{"compound": "ZrFe2Si2", "space_group": "I4/mmm, No. 139", "method": "DFT (LDA)", "remark": "doubtful: it includes the strain energy of another functional's geometry", "formation energy per atom [eV atom⁻¹]": -0.70}
{"compound": "Rb4ZrTiBi4", "space_group": "I222", "method": "r²SCAN+SOC", "calculated min. direct gap [eV]": 0.315}
{"compound": "YAgTe2", "space_group": "I-42d, No. 122", "method": "TM", "formation energy per atom [eV atom⁻¹]": -0.64}
{"compound": "Tl3AgNa2S6", "space_group": "C2/m, No. 12", "system": "ε_biax = +0.75% in the (001) plane", "method": "DFT-PBEsol", "V/N [Å^3/atom]": 21.3}
{"compound": "C10H14N4O3", "space_group": "P-1, No. 2", "method": "TASK", "average electron effective mass [m_e]": 2.08}
{"compound": "NbMo3Co3", "space_group": "P-6m2", "method": "EV93", "average DOS within approximately ±0.2 eV of the Fermi level [states/eV per atom]": 1.004}
{"compound": "Cu6Ta7", "space_group": "R-3m, No. 166", "system": "ε_biax = +1.5% in the (0001) plane", "method": "optB88-vdW", "average DOS within approximately ±0.4 eV of the Fermi level [states/eV per atom]": 0.787}
{"compound": "EuAuZn2Ge", "space_group": "I4mm", "method": "PET-OMat-S (machine-learned potential)", "elastic stiffness coefficient c44 [GPa]": 30.38, "νH": 0.328, "polycrystalline longitudinal sound velocity [km s⁻¹]": 3.334, "polycrystalline transverse sound velocity [km s⁻¹]": 1.688, "Debye temperature ΘD from the average sound velocity [K]": 206.1}